Compound & Case & Method & Remark & Nuclear quadrupole coupling constant C_Q of ⁷¹Ga [MHz] \\
\hline
reduced-density amorphous InGaZnO4 (ρ = 5.53 g cm⁻³) & Ga atom (bonded to 4 O; 2.27 Å from the defect) at interstitial H (charge +1; as a hydroxyl; nearest metals Ga at 2.3 Å, Ga at 2.3 Å, Zn at 2.5 Å, In at 2.9 Å and In at 3.0 Å) & LAK on r²SCAN geometries & such values missed their lab check; a learned potential made the glass; includes a lasting rearrangement of the glass; the sign means little, as η is near 1 & 14.4 \\